We ran r²SCAN+rVV10 on the reaction SiH2Cl2(g) → SiHCl2* + H* (dissociative adsorption) at two neighbouring rebonded atoms at a step's foot (bare Si and bare Si) on Si(001)-(2×1) with SB steps having rebonded edges and H passivation away from the reaction site (4.73 nm² supercell) and found that its transition-state interatomic distance of the Si–Si bond made in the reaction is 3.06 Å, its TS distance between the H and Si atoms that become bonded is 2.21 Å, its TS bond length of the Si–H bond that is cleaved is 1.52 Å and its minimum possible magnitude of the imaginary frequency at the saddle point is 201 cm⁻¹.